According to LDA, In2AlGaO6 [Cm] has a cell volume per atom of 11.9 A^3/atom.